Simulation summary

formula	space group	case	theory	remark	E_surf [J/m²]
Mg2La2Sb2N (001) surface	I4/mmm, No. 139	8.0 Å film	HSE06	doubtful: it includes the strain energy of another functional's geometry	0.4
Hf4RhPd (100) surface	Cmmm, No. 65	6.9 Å film	r²SCAN	-	2.0
ZrWSi	Pnma	(001) surface, 8.2 Å film	PBEsol	-	2.7
tin ditelluride (11-20) surface	P-3m1, No. 164	10.7 Å film	rev-vdW-DF2	-	0.4
CaIn3Bi2	C2/c	(110) surface, 11.2 Å film	r²SCAN	-	0.3
Au6Cu5In (001) surface	P2/m, No. 10	6.6 Å film	PET-OMat-S (machine-learned potential)	-	1.0
YSeO3F	P21/c	(001) surface, 10.6 Å film	HSE06	-	0.5
ZnIr2Sn2 (10-11) surface	P-3m1, No. 164	12.4 Å film	r2SCAN+rVV10	-	1.4
AgAs2 (001) surface	P21/c, No. 14	11.6 Å film	r²SCAN	-	0.8
cesium tin(IV) chloride (10-10) surface	P-3m1, No. 164	6.2 Å film	vdW-DF2	doubtful: it includes the strain energy of another functional's geometry	0.2
Zr2Co2Al (100) surface	P4/mbm, No. 127	10.3 Å film	HSE06	doubtful: it includes the strain energy of another functional's geometry	2.1
NiTi	P21/m	(001) surface, 9.3 Å film	HSE12s	doubtful: it includes the strain energy of another functional's geometry	1.9